Crystal  Space group  Method  Remark  Volume [Å³/atom]
Cr-Mn-Pd compound CrMn2Pd  Fm-3m  DFT (PBEsol)  doubtful  13.1
molybdenum copper selenide (MoCu3Se4)  P-43m  PET-OMat-S (machine-learned potential)  -  22.0
RbAgHgSe2  I-4m2  r2SCAN meta-GGA  -  27.8
Ta-Co-Ni-Al compound TaCoNiAl  F-43m  HSE06 hybrid DFT  doubtful: a missing or small moment may come from starting with too little spin, or none  12.8